Calculated properties

With PET-MAD-S 1.6 (machine-learned potential), we obtain for a neutral F vacancy (6-fold site) in Cs2HgF5 (P4/mmm) (32-atom cell, from the pure elements) an energy of formation of 1.52 eV.

With EAM (force field), we obtain for a (1 1 0)-oriented tetragonal CoPd₃ surface (P4/mmm) (5.7 Å thick film) a γ_surf of 1.70 J/m².

Calculations on a B_N center (5-fold site) in tetragonal Ta₄N₅ (I4/m) (substituted fraction x = 1/20) with HSE06 yield an electronic density of states near the Fermi level (within about 0.4 eV) of 0.128 states/eV per atom.

Calculations on monoclinic TaWCo₃ (Cc) with HSE06 (remark: doubtful: it includes the strain energy of another functional's geometry) yield an alloy formation enthalpy from the Fdd2 parent compounds Ta₂Co₃ and W₂Co₃ of -10.50 meV/atom.

Calculations on orthorhombic dicobalt silicide (Pnma) with PBEsol+DMFT yield a largest paramagnetic-state d-shell local moment at long times of 0.275 Bohr magnetons and a largest unscreened (instantaneous) d-shell local moment of 1.407 Bohr magnetons.

Calculations on a neutral Te-on-Ag antisite in AgCuSnTe3 (P21/m) (24-atom cell, from the pure elements) with PBEsol yield an energy of formation of 0.46 eV.

Calculations on the (001) surface of CaBi2O4 (C2/m) (6.1 Å film) with HSE03 yield an electron affinity χ of 2.88 eV.

Calculations on tetragonal W₅MoNi₂ (P4̄m2) with PET-OMat-S (machine-learned potential) yield a heat of formation of 0.12 eV/atom.

With optB88-vdW, we obtain for a Mo_S⁰ center (site 3 of 5) in trigonal Mo₃S₅Se (P3m1) (36-atom cell, chemical potentials of the pure elements) (remark: doubtful: it includes the strain energy of another functional's geometry) an energy of formation of 5.23 eV.

Calculations on a (001)-cut slab of Au₂Al (film thickness ~11 Å) with WC yield an electronic density of states near the Fermi level (within about 0.2 eV) of 0.294 states/eV per atom.

With HSE06, we obtain for a Na_Zn center in rock-salt zinc oxide (substituted fraction x = 1/27) (remark: doubtful: it includes the strain energy of another functional's geometry) a ΔE_sub of 1.77 eV.

With PBEsol, we obtain for Mg2Zn2S3Te (Cm) a bulk modulus K of 58 GPa.

Calculations on V substituting for Cr in HfNbCr4 (F-43m) (1 in 16) with r2SCAN yield a ΔE_sub of -0.46 eV.

Calculations on orthorhombic Y₉Zn₂Ga (Cmmm) with HSE06 yield a heat of formation of -0.24 eV/atom.

With GW (G0W0@r2SCAN), we obtain for an As_P center (site 1 of 4) in rhombohedral Al₅P₄Sb (R3m) (substituted fraction x = 1/12) a calculated largest spacing between adjacent energy levels near the Fermi level of 0.784 eV and a calculated E_LUMO − E_HOMO of 0.784 eV.

With HSE06, we obtain for Mn substituting for Ti in Ti6Rh7Al16 (Fm-3m) (1 in 6) an electronic density of states near the Fermi level (within about 0.4 eV) of 0.261 states/eV per atom.

Calculations on tetragonal V₅MoFe₄ (P4/mmm) with vdW-DF2 yield a net magnetic moment μ of 0.27 μ_B/atom.

Calculations on a Vac_Zn⁰ center (3-fold site) in orthorhombic Sr₃Pt₄Zn₄ (Immm) (33-site supercell) with r2SCAN yield an electronic density of states near the Fermi level (within about 0.4 eV) of 0.322 states/eV per atom.

Calculations on hexagonal Zr₄AsN₂S (P6̄m2) with PET-OMat-S (machine-learned potential) (remark: without LO-TO splitting) yield a maximum zone-center phonon frequency (no LO-TO splitting) of 479 1/cm.

Calculations on a (1 1 0)-oriented tetragonal Fe₅Pt₂Pd₂Ni surface (P4mm) (5.6 Å thick film) with HSE06 yield a work function φ of 4.62 eV.

With r2SCAN, we obtain for cubic V₂MoFe (Fm3̄m) a volume of 12.8 Å³ per atom.

With rVV10, we obtain for a sheet of gray As (R-3m) (2 layers) a m_e* of 0.22 m_0.

Calculations on a Vac_Mn⁰ center in rhombohedral Mn₂Al₅ (R3̄m) (28-site supercell) with HSE06 yield an electronic density of states near the Fermi level (within about 0.4 eV) of 0.242 states/eV per atom.

With HSE06, we obtain for a neutral H interstitial in Ba2CuGa3Ge4 (P-4m2) (30-atom cell, from the pure elements) (remark: doubtful: it includes the strain energy of another functional's geometry) an energy of formation of 0.28 eV.

Calculations on orthorhombic BaPdGaGe₂ (Fmm2) with r2SCAN yield an electronic density of states near the Fermi level (within about 0.4 eV) of 0.366 states/eV per atom.

With PBEsol, we obtain for the (10-10) surface of CsMgI3 (P63/mmc) (21.1 Å film) a γ_surf of 0.07 J/m².

Calculations on a Nᵢ⁰ center in rhombohedral Ga₂Al₃N₅ (R3m) (40-atom cell, chemical potentials of the pure elements) with r2SCAN+D3(BJ)-ATM (remark: doubtful: it includes the strain energy of another functional's geometry) yield an energy of formation of 4.67 eV.

Calculations on Sc4CPb2 (I4/mmm) with r2SCAN yield a calculated band-gap energy of 0.00 eV.

Calculations on a neutral Zn vacancy (site 2 of 2) in Hf5CuZn4 (P4/mmm) (40-atom cell) with BEEF-vdW yield an electronic density of states near the Fermi level (within about 0.4 eV) of 0.730 states/eV per atom.

With GAM, we obtain for a 2D form of rhombohedral gallium telluride (R3̄m) (N = 2 layers) an electron affinity χ of 3.78 eV.

Calculations on tetragonal Sr₄Mg₃Al (P4/mmm) with PBEsol yield a volume of 33.6 Å³ per atom.

Calculations on a neutral Hf-on-Ti antisite (next to 3 C and 3 N) in HfTi3C2N2 (R-3m) (32-atom cell) with r2SCAN yield an electronic density of states near the Fermi level (within about 0.4 eV) of 0.309 states/eV per atom.